Calculated properties

With r2SCAN with a full core hole, we obtain for an O atom (neighbours Ga at 1.82 Å (which has 4 O), Zn at 1.91 Å (4 O), Zn at 2.04 Å (4 O)) in a-GaZnO (Ga:Zn = 1:1) (pristine, quenched model 7, 1 eV broadening, energies calibrated against the measured ZnO peak) (remark: such values missed their lab check; a learned potential made the glass) an onset energy of the oxygen K-edge NEXAFS spectrum at the 0.25 Mb level of 531.98 eV, an O K-edge XAS intensity-weighted average energy (IWAE, 528–548 eV) of 538.48 eV, an energy position of peak 1 of 3 in the O K-edge X-ray absorption near-edge structure of 533.7 eV, an O K-edge absorption peak energy (2nd of 3 peaks) of 536.9 eV and a photon energy at the 3rd of 3 O K-edge absorption maxima of 544.7 eV.
Calculations on an O atom (neighbours Ga at 1.90 Å (which has 5 O), Zn at 1.99 Å (4 O), Zn at 2.03 Å (4 O), In at 2.61 Å (6 O)) in amorphous InGaZnO_x (In/Ga/Zn molar ratio 2/1/3) (pristine, quenched model 1, 1 eV broadening, energies calibrated against the measured ZnO peak) with r2SCAN with half a core hole (remark: such values missed their lab check; a learned potential made the glass) yield an onset energy of the oxygen K-edge NEXAFS spectrum at the 0.25 Mb level of 531.97 eV, an O K-edge XAS intensity-weighted average energy (IWAE, 528–548 eV) of 538.58 eV, an energy position of peak 1 of 3 in the O K-edge X-ray absorption near-edge structure of 534.7 eV, an O K-edge absorption peak energy (2nd of 3 peaks) of 538.2 eV and a photon energy at the 3rd of 3 O K-edge absorption maxima of 544.8 eV.
Calculations on a hydroxyl's O at interstitial H (charge +1) in a-GaZnO (Ga:Zn = 2:1) with LAK with a full core hole on r2SCAN geometries (remark: such values missed their lab check; a learned potential made the glass; some sites include a lasting rearrangement of the glass) yield a mean O K-edge absorption threshold energy over the 8 sites coordinated to 1 Ga and 2 Zn (defined at 0.25 Mb, 1 eV broadening, energy axis calibrated on the measured ZnO peak) of 534.14 eV, a centroid of the O K-edge X-ray absorption spectrum between 528 and 548 eV, broadened by 1 eV, aligned to the experimental peak of ZnO and averaged over 32 sites of 539.66 eV, a centre of gravity of the oxygen K-edge X-ray absorption from 528 to 548 eV, with 1 eV broadening and the energy scale set by the measured ZnO peak, smallest of 32 site values of 539.16 eV, a center of gravity of the O K-edge absorption spectrum between 528 and 548 eV (broadened by 1 eV, calibrated against the measured peak of ZnO, highest of 32 sites) of 540.17 eV, a 1-sigma spread of the intensity-weighted mean energy of the O K-edge absorption over 32 sites of 0.28 eV and an O K-edge XAS centroid (528–548 eV, 1 eV broadening, calibrated to the measured ZnO peak, averaged over the 12 O sites bonded to 2 Ga) of 539.78 eV.
With r2SCAN with a full core hole, we obtain for an O atom (neighbours Ga at 1.83 Å (which has 4 O), Zn at 2.04 Å (4 O), In at 2.13 Å (5 O), Zn at 2.32 Å (4 O); 2.01 Å from the defect) at an O vacancy (charge +2; the missing O was bonded to 1 In, 1 Ga and 2 Zn; nearest metals Zn at 1.9 Å, In at 2.4 Å, Zn at 2.8 Å, Ga at 2.8 Å and Ga at 3.6 Å) in amorphous InGaZnO_x (In/Ga/Zn molar ratio 2/1/1) (1 eV smearing, energy calibration from the experimental ZnO peak position) (remark: such values missed their lab check; a learned potential made the glass; includes a lasting rearrangement of the glass) an onset energy of the oxygen K-edge NEXAFS spectrum at the 0.25 Mb level of 532.26 eV, an O K-edge XAS intensity-weighted average energy (IWAE, 528–548 eV) of 538.39 eV and an O K-edge XAS peak position (only peak) of 535.3 eV.
Calculations on an O atom (neighbours Ga at 1.84 Å (which has 4 O), In at 2.07 Å (5 O), In at 2.15 Å (5 O)) in amorphous InGaZnO₄ with a low mass density of 5.53 g cm⁻³ (pristine, quenched model 6, 1 eV broadening, energies calibrated against the measured ZnO peak) with LAK with a full core hole on r2SCAN geometries (remark: such values missed their lab check; a learned potential made the glass) yield an onset energy of the oxygen K-edge NEXAFS spectrum at the 0.25 Mb level of 531.55 eV, an O K-edge XAS intensity-weighted average energy (IWAE, 528–548 eV) of 538.53 eV, an energy position of peak 1 of 3 in the O K-edge X-ray absorption near-edge structure of 534.9 eV, an O K-edge absorption peak energy (2nd of 3 peaks) of 538.3 eV and a photon energy at the 3rd of 3 O K-edge absorption maxima of 546.9 eV.
Calculations on a hydroxyl's O at interstitial H (charge +1) in amorphous InGaZnO_x (In/Ga/Zn molar ratio 5/1/6) with r2SCAN with a full core hole (remark: such values missed their lab check; a learned potential made the glass; some sites aren't minima in HSE06; some sites include a lasting rearrangement of the glass) yield a site-averaged O K-edge XANES onset energy (30 sites, 0.25 Mb cross-section criterion, 1 eV broadening, energy scale aligned with the measured ZnO peak) of 533.25 eV, a photon energy at which the O K-edge absorption cross-section rises to 0.25 Mb (lowest of 30 sites, 1 eV broadening, calibrated on the experimental ZnO peak) of 532.50 eV, a highest O K-edge XAS onset energy among 30 sites (at a cross section of 0.25 Mb, broadened by 1 eV, aligned to the experimental ZnO peak) of 533.92 eV, an O K-edge onset std. dev. (1σ, 30 sites) of 0.41 eV, a mean O K-edge absorption threshold energy over the 11 sites coordinated to 2 In and 1 Zn (defined at 0.25 Mb, 1 eV broadening, energy axis calibrated on the measured ZnO peak) of 533.16 eV and a site-averaged O K-edge XANES onset energy (7 sites with 3 In nearest neighbors, 0.25 Mb cross-section criterion, 1 eV broadening, energy scale aligned with the measured ZnO peak) of 533.24 eV.
With r2SCAN with half a core hole, we obtain for an O atom (neighbours Ga at 2.00 Å (which has 5 O), In at 2.03 Å (5 O), In at 2.22 Å (6 O); 2.71 Å from the defect) at an O vacancy (charge 0; the missing O was bonded to 2 In and 1 Ga; nearest metals In at 1.7 Å, Ga at 1.9 Å, In at 2.4 Å, In at 3.4 Å and In at 3.4 Å) in a-InGaO (In:Ga = 2:1) (1 eV smearing, energy calibration from the experimental ZnO peak position) (remark: such values missed their lab check; a learned potential made the glass; it may ionize in a larger cell) an onset energy of the oxygen K-edge NEXAFS spectrum at the 0.25 Mb level of 530.72 eV, an O K-edge XAS intensity-weighted average energy (IWAE, 528–548 eV) of 538.26 eV, an energy position of peak 1 of 3 in the O K-edge X-ray absorption near-edge structure of 533.1 eV, an O K-edge absorption peak energy (2nd of 3 peaks) of 538.3 eV and a photon energy at the 3rd of 3 O K-edge absorption maxima of 544.7 eV.
Calculations on an O atom (of a hydroxyl; neighbours In at 2.18 Å (which has 6 O), In at 2.19 Å (5 O), In at 2.32 Å (6 O); H at 0.983 Å; 0.98 Å from the defect) at interstitial H (charge +1; as a hydroxyl; nearest metals Zn at 2.3 Å, In at 2.4 Å, In at 2.4 Å, In at 2.6 Å and In at 3.7 Å) in a-InZnO (In:Zn = 5:1) (1 eV smearing, energy calibration from the experimental ZnO peak position) with r2SCAN with half a core hole (remark: such values missed their lab check; a learned potential made the glass) yield an onset energy of the oxygen K-edge NEXAFS spectrum at the 0.25 Mb level of 533.11 eV, an O K-edge XAS intensity-weighted average energy (IWAE, 528–548 eV) of 540.05 eV, an energy position of peak 1 of 2 in the O K-edge X-ray absorption near-edge structure of 535.4 eV and an O K-edge absorption peak energy (2nd of 2 peaks) of 541.1 eV.
Calculations on an O atom (neighbours Ga at 1.91 Å (which has 5 O), In at 2.08 Å (5 O), In at 2.12 Å (6 O)) in amorphous InGaZnO_x (In/Ga/Zn molar ratio 3/2/1) (pristine, quenched model 3, 1 eV broadening, energies calibrated against the measured ZnO peak) with LAK with a full core hole on r2SCAN geometries (remark: such values missed their lab check; a learned potential made the glass) yield an onset energy of the oxygen K-edge NEXAFS spectrum at the 0.25 Mb level of 531.62 eV, an O K-edge XAS intensity-weighted average energy (IWAE, 528–548 eV) of 538.70 eV, an energy position of peak 1 of 3 in the O K-edge X-ray absorption near-edge structure of 533.6 eV, an O K-edge absorption peak energy (2nd of 3 peaks) of 539.6 eV and a photon energy at the 3rd of 3 O K-edge absorption maxima of 546.5 eV.
Calculations on the O atom (of those within 4 Å) whose 1s level changes most at an O vacancy (charge 0) in a-GaZnO (Ga:Zn = 5:1) with LAK with a full core hole on r2SCAN geometries (remark: such values missed their lab check; a learned potential made the glass; some sites include a lasting rearrangement of the glass) yield a site-averaged O K-edge XANES onset energy (7 sites with 3 Ga nearest neighbors, 0.25 Mb cross-section criterion, 1 eV broadening, energy scale aligned with the measured ZnO peak) of 532.52 eV, a mean O K-edge absorption threshold energy over the 3 sites coordinated to 3 Ga and 1 Zn (defined at 0.25 Mb, 1 eV broadening, energy axis calibrated on the measured ZnO peak) of 532.45 eV, a centroid of the O K-edge X-ray absorption spectrum between 528 and 548 eV, broadened by 1 eV, aligned to the experimental peak of ZnO and averaged over 32 sites of 538.71 eV, a centre of gravity of the oxygen K-edge X-ray absorption from 528 to 548 eV, with 1 eV broadening and the energy scale set by the measured ZnO peak, smallest of 32 site values of 538.17 eV, a center of gravity of the O K-edge absorption spectrum between 528 and 548 eV (broadened by 1 eV, calibrated against the measured peak of ZnO, highest of 32 sites) of 539.17 eV and a 1-sigma spread of the intensity-weighted mean energy of the O K-edge absorption over 32 sites of 0.26 eV.
Calculations on an O atom (neighbours In at 2.06 Å (which has 5 O), In at 2.17 Å (6 O), In at 2.25 Å (6 O), In at 2.30 Å (5 O)) in amorphous In-Zn oxide (In:Zn = 2:1) (defect-free, quenched sample 7, 1 eV broadening, energy scale calibrated to ZnO's measured peak) with r2SCAN with a full core hole (remark: such values missed their lab check; a learned potential made the glass) yield an onset energy of the oxygen K-edge NEXAFS spectrum at the 0.25 Mb level of 531.61 eV, an O K-edge XAS intensity-weighted average energy (IWAE, 528–548 eV) of 538.48 eV, an energy position of peak 1 of 3 in the O K-edge X-ray absorption near-edge structure of 533.4 eV, an O K-edge absorption peak energy (2nd of 3 peaks) of 538.6 eV and a photon energy at the 3rd of 3 O K-edge absorption maxima of 545.1 eV.
With r2SCAN with a full core hole, we obtain for an O atom (neighbours Zn at 1.96 Å (which has 4 O), Zn at 2.03 Å (4 O), Zn at 2.05 Å (4 O), Zn at 2.24 Å (5 O)) in a-InZnO (In:Zn = 1:2) (pristine, quenched model 2, 1 eV broadening, energies calibrated against the measured ZnO peak) (remark: such values missed their lab check; a learned potential made the glass) an onset energy of the oxygen K-edge NEXAFS spectrum at the 0.25 Mb level of 531.55 eV, an O K-edge XAS intensity-weighted average energy (IWAE, 528–548 eV) of 538.22 eV, an energy position of peak 1 of 3 in the O K-edge X-ray absorption near-edge structure of 533.3 eV, an O K-edge absorption peak energy (2nd of 3 peaks) of 538.3 eV and a photon energy at the 3rd of 3 O K-edge absorption maxima of 543.8 eV.
With r2SCAN with half a core hole, we obtain for an O atom (of a hydroxyl; neighbours Ga at 1.89 Å (which has 4 O), Zn at 2.03 Å (4 O); H at 0.999 Å; 1.0 Å from the defect) at interstitial H (charge +1; as a hydroxyl; nearest metals Ga at 2.4 Å, Zn at 2.4 Å, Zn at 2.5 Å, Zn at 2.9 Å and Zn at 3.0 Å) in a-GaZnO (Ga:Zn = 1:2) (1 eV smearing, energy calibration from the experimental ZnO peak position) (remark: such values missed their lab check; a learned potential made the glass; includes a lasting rearrangement of the glass) an onset energy of the oxygen K-edge NEXAFS spectrum at the 0.25 Mb level of 533.51 eV, an O K-edge XAS intensity-weighted average energy (IWAE, 528–548 eV) of 540.30 eV, an energy position of peak 1 of 2 in the O K-edge X-ray absorption near-edge structure of 537.6 eV and an O K-edge absorption peak energy (2nd of 2 peaks) of 540.2 eV.
With LAK with a full core hole on r2SCAN geometries, we obtain for an O atom (neighbours In at 2.09 Å (which has 5 O), In at 2.09 Å (5 O), Ga at 2.09 Å (6 O)) in amorphous InGaZnO_x (In/Ga/Zn molar ratio 2/3/1) (pristine, quenched model 4, 1 eV broadening, energies calibrated against the measured ZnO peak) (remark: such values missed their lab check; a learned potential made the glass) an onset energy of the oxygen K-edge NEXAFS spectrum at the 0.25 Mb level of 531.12 eV, an O K-edge XAS intensity-weighted average energy (IWAE, 528–548 eV) of 538.28 eV, an energy position of peak 1 of 4 in the O K-edge X-ray absorption near-edge structure of 532.9 eV, an O K-edge absorption peak energy (2nd of 4 peaks) of 534.8 eV, a photon energy at the 3rd of 4 O K-edge absorption maxima of 538.1 eV and a location of the 4th of 4 maxima in the O K-edge absorption cross-section of 545.4 eV.
With LAK with a full core hole on r2SCAN geometries, we obtain for an O atom (neighbours Ga at 1.82 Å (which has 4 O), Ga at 1.86 Å (4 O), In at 2.15 Å (6 O)) in a-InGaO (In:Ga = 1:1) (pristine, quenched model 5, 1 eV broadening, energies calibrated against the measured ZnO peak) (remark: such values missed their lab check; a learned potential made the glass) an onset energy of the oxygen K-edge NEXAFS spectrum at the 0.25 Mb level of 532.42 eV, an O K-edge XAS intensity-weighted average energy (IWAE, 528–548 eV) of 538.79 eV, an energy position of peak 1 of 3 in the O K-edge X-ray absorption near-edge structure of 534.4 eV, an O K-edge absorption peak energy (2nd of 3 peaks) of 536.1 eV and a photon energy at the 3rd of 3 O K-edge absorption maxima of 539.1 eV.
With r2SCAN with half a core hole, we obtain for an O atom (neighbours Ga at 1.87 Å (which has 4 O), Ga at 1.92 Å (5 O), Ga at 1.94 Å (4 O), In at 2.62 Å (6 O)) in amorphous InGaZnO_x (In/Ga/Zn molar ratio 1/4/1) (pristine, quenched model 2, 1 eV broadening, energies calibrated against the measured ZnO peak) (remark: such values missed their lab check; a learned potential made the glass) an onset energy of the oxygen K-edge NEXAFS spectrum at the 0.25 Mb level of 533.45 eV, an O K-edge XAS intensity-weighted average energy (IWAE, 528–548 eV) of 539.09 eV and an O K-edge XAS peak position (only peak) of 537.7 eV.